crystal  space group  functional  remark  formation enthalpy [eV per atom]
In4Al2NP5  Pm  WC  doubtful: it includes the strain energy of another functional's geometry  -0.2
Sc2SnSe4  C2/m  DFT-PBEsol  -  -1.3
CaYPd4Mg2  P-6m2  DFT (LDA)  doubtful: it includes the strain energy of another functional's geometry  -0.7
HfTi3Ga4Sb4  I4mm  PET-MAD-S 1.6 (machine-learned potential)  -  -0.4